First-principles data

compound & theory & remark & result \\
\hline
a Σ9(114) grain boundary in W with S in hole 1 & DFT (r2SCAN) & - & GB expansion e$_{GB}$ 0.750 Å; specific resistance 1.765 fΩ m² \\
Mo/Ag/Au(111) surface (one Mo layer) with adsorbed oxygen & BEEF-vdW (Quantum ESPRESSO, free layers: 2, k points: 12, layers: 4) & - & E$_{ad}$ of O at 1/4 ML coverage -4.73 eV \\
S-decorated Mo Σ5(310) grain boundary (one S in void 1, one substituting for Mo at the compressed site) & DFT (r2SCAN) & - & segregation energy normalised per defect -2.14 eV; GB expansion e$_{GB}$ 1.78 Å; specific resistance 1.597 fΩ m² \\
Ru (10$\bar{1}$2) grain boundary (structure 2) with interstitial C at site 3 and substitutional C at the loose site & DFT (r2SCAN) & - & segregation energy normalised per defect -0.12 eV; grain boundary energy 1.36 J/m²; GB expansion e$_{GB}$ 0.475 Å; specific resistance 0.818 fΩ m² \\
(11-23) grain boundary in Ru with C in hole 2 and its roomy atom taken out and O for its tight atom & r²SCAN (VASP, on a learned potential's structure, cutoff ev: 450, mesh ang: 32, semicore: True) & - & segregation energy normalised per defect -1.47 eV; grain boundary energy 0.96 J/m² \\
O migration along the Si⁰–Si²⁺–O path at the Si(001)/SiO$_2$ interface (model B, entry 12, Si–Si distance 2.34 Å, Si–O–Si angle 138°) & r²SCAN (VASP, on a learned potential's structure, mesh: 4) & - & defect formation energy E$_{form}$, taking the atom in crystalline silicon as the reference -0.85 eV \\
oxygen adsorbed on a single atomic layer of technetium over iridium on tungsten (110) subjected to -3% strain & the mean of r²SCAN and BEEF-vdW & - & E$_{ad}$ of O at 1/4 ML coverage -5.96 eV; layer inversion energy for the two outermost layers under adsorbed oxygen 0.63 eV/atom \\
a Σ7(123) grain boundary in Mo & LDA (SIESTA, unrelaxed, basis: single-ζ polarised, mesh ang: 28, reach ang: 9, transmission mesh ang: 130) & - & specific resistance 0.687 fΩ m² \\
the insertion of GaH into H3Si-Cl & CCSD(T) at the basis limit & - & energy barrier of the insertion reaction 49.70 kJ/mol; E(products) − E(reactants) -110.02 kJ/mol \\
O$_2$ on +2%-strained Ru(0001) at an oxygen coverage of 3/4 ML & BEEF-vdW (Quantum ESPRESSO) & - & E$_a$ for O$_2$ dissociation 0.21 eV; O$_2$ adsorption energy (dissociative) -3.34 eV; work function before O$_2$ adsorption 6.64 eV \\
Ir/Pt/Pd(111) surface (one Ir layer) with adsorbed oxygen & r²SCAN (VASP, free layers: 2, k points: 12, layers: 6) & - & E$_{ad}$ of O at 1/4 ML coverage -2.29 eV \\
Ir Σ5(310) GB with B_i (site 1) + C_i (site 2) & LDA (CP2K, on a learned potential's structure) & - & specific resistance 0.837 fΩ m² \\
Se-doped a-Ti$_{0.50}$Si$_{0.50}$/Si contact sample 14 (dopant on Si site 2, layer 2, coordination: 2 Ti + 3 Si) & r²SCAN (VASP, relaxed) & - & dopant segregation energy referenced to the bulk -2.02 eV; ΔΦ$_{Bn}$ 0.234 eV; volume increase due to the dopant 14.4 Å3 \\
Ge hopping along O-Sn(for Si⁴⁺)-O at a Si(110)/SiO2 interface, model D (around 16: Si-O-Si 129° and 152°) at +2.0% strain & r²SCAN (VASP, relaxed, arrangements: 3) & - & defect formation energy E$_{form}$, taking the atom in crystalline silicon as the reference 1.16 eV \\
oxygen on a monolayer of Ti on V on Hf(0001) at -7.5% strain & the mean of r²SCAN and BEEF-vdW & a layer is far from its own lattice & E$_{ad}$ of O at 1/4 ML coverage -6.23 eV; layer inversion energy for the two outermost layers under adsorbed oxygen 0.38 eV/atom \\
molybdenum Σ5(310) boundary with an interstitial carbon impurity at site #1 & r²SCAN (VASP, on a learned potential's structure, cutoff ev: 450, mesh ang: 32, semicore: True) & - & segregation energy normalised per defect -2.47 eV; grain boundary energy -0.65 J/m² \\
Sn-on-Si substitution with 1 Ti, 2 Ge and 2 Si neighbours at the a-Ti$_{0.33}$(Si,Ge)0.67-on-Si$_{0.5}$Ge$_{0.5}$ contact (layer 1, site 2, sample 2) & r²SCAN (our DFT code, unrelaxed, k points: 2, spin orbit: False) & - & dopant segregation energy referenced to the bulk -0.09 eV; ΔΦ$_{Bn}$ -0.011 eV \\
iridium Σ5(210) boundary with an interstitial silicon impurity at site #1 & DFT (r2SCAN) & - & segregation energy normalised per defect -1.42 eV; grain boundary energy 0.25 J/m²; GB expansion e$_{GB}$ 0.903 Å; specific resistance 0.636 fΩ m² \\
a Σ5(310) grain boundary in Cu with C in hole 1 and O for its roomy atom & PET-MAD (a learned potential) & - & segregation energy normalised per defect -0.6 eV; grain boundary energy -0.0100 J/m²; GB expansion e$_{GB}$ 1.40 Å \\
Cu Σ27(115) GB with S segregated to the large-volume substitutional site in the 2× supercell & r²SCAN (our DFT code, on a learned potential's structure, mesh ang: 45) & - & segregation energy normalised per defect -0.65 eV; grain boundary energy 0.49 J/m² \\
Σ3(111) GB in Ir with P segregated to the large-volume substitutional site in a 3-fold supercell & LDA (Quantum ESPRESSO, on a learned potential's structure, mesh ang: 48) & - & segregation energy normalised per defect -0.2 eV \\
silicon contacted by amorphous Ti$_{0.50}$Si$_{0.50}$ (sample 14) with Sb in place of Si at site 1 of plane 2 (4 neighboring Si atoms) & DFT (r2SCAN) & - & volume increase due to the dopant 6.23 Å3; energy left over after taking out the dopant atom 0.00033 eV; magnitude of the volume change remaining once the dopant is removed 0.0089 Å3 \\
Si diffusion step along the Si(I)-O-Si(IV) bridge at the Si(110)-SiO$_2$ boundary (structure A, across 28, 150° Si-O-Si angle) & r²SCAN (VASP, relaxed, arrangements: 3, test path: True) & - & E$_m$ 2.40 eV \\
oxygen on a monolayer of Rh on Ru(0001), after 100 L of O2 at 300 K & BEEF-vdW (VASP) & - & differential adsorption energy of atomic oxygen at the coverage reached -1.59 eV; average adsorption energy per O atom -1.63 eV \\
B(OH) insertion step at the H$_3$Si–GeH$_3$ bond & ωB97M-V (PySCF) & - & energy barrier of the insertion reaction 65.56 kJ/mol \\
S jump across Si–O–Si bridge 20 (135°) of the model C Si(111)–SiO$_2$ interface, following Sn–Se–Ge in place of Si¹⁺–O–Si⁴⁺ & HSE06 (CP2K, on relaxed structures, arrangements: 3, test path: True) & - & E$_m$ 0.26 eV \\
Ge-site P impurity in the a-Ti$_{0.62}$(Si,Ge)0.38 contact layer on Si$_{0.5}$Ge$_{0.5}$ (sample 1, site 1, coordination shell: 3 Ti, 2 Si) & DFT (r2SCAN) & - & volume increase due to the dopant -1.08 Å3; energy left over after taking out the dopant atom 0.00030 eV; magnitude of the volume change remaining once the dopant is removed 0.17 Å3 \\
As for Ge in the film (site 3, with 1 Ti and 3 Si as neighbours) at a contact of amorphous Ti0.50(Si,Ge)0.50 on Si0.5Ge0.5, sample 7 & r²SCAN (VASP, unrelaxed, k points: 4) & - & dopant segregation energy referenced to the bulk -0.95 eV; ΔΦ$_{Bn}$ -0.108 eV \\
F$_2$(H$_3$SiO)Si-CF$_3$ splitting off CF$_2$ & CCSD(T) at the basis limit & - & E$_{rxn}$ 0.442 eV \\
silicon contacted by amorphous Ti$_{0.50}$Si$_{0.50}$ (sample 26) with B in place of Si at site 2 of plane 3 (4 neighboring Si atoms) & HSE06 (VASP, unrelaxed, k points: 2) & - & dopant segregation energy referenced to the bulk -1.23 eV; ΔΦ$_{Bn}$ 0.384 eV \\
Si$_{0.5}$Ge$_{0.5}$ contacted by amorphous Ti$_{0.50}$(Si,Ge)0.50 with boron substituted for germanium at site 5 of the film (adjacent to 2 Ti, 2 Ge and 2 Si, wide sample 9) & a tunnelling model on HSE06+SOC & - & decimal logarithm of the specific contact resistivity in ohm cm² -8.95 \\
C-segregated Σ13(510) tungsten grain boundary (interstitial position 1) & r²SCAN (CP2K, on a learned potential's structure, mesh ang: 28, transmission mesh ang: 130) & - & specific resistance 1.354 fΩ m² \\